Calculations on the (110) facet of monoclinic Ni$_{7}$Zr$_{2}$ (space group C2/m) (Ni-terminated, with 2 Ni beneath and, on the other side, Ni-terminated, with Zr, Ni and Zr beneath) with r2SCAN meta-GGA yield an average surface energy of 2.45 J m⁻² and a directionally averaged mean tensile surface stress f of 1.5 N/m.
Calculations on the Al$_{\mathrm{i}}$ defect in CuAu-ordered Ga$_{0.5}$Al$_{0.5}$N (Δμ at the growth limit of lowest defect ΔH$_{f}$) with r2SCAN with HSE06 band edges (remark: further charges may be stable) yield an energy of formation for net charge +3 with the electron chemical potential at the VBM of -0.67 eV.
With r2SCAN meta-GGA, we obtain for the (101) facet of tetragonal ordered Ge$_{0.25}$Si$_{0.75}$ (space group P$\bar{4}$m2) (terminated by 2 Si, with GeSi beneath, from the bulk band edges) an E$_{vac}$ − E$_{VBM}$ of 4.87 eV.
Calculations on the (001) facet of orthorhombic Ga$_{2}$Sr$_{2}$S$_{5}$ (space group Pbca) (Sr-terminated, with S beneath, from the bulk band edges) with r2SCAN meta-GGA yield an EA of 1.55 eV.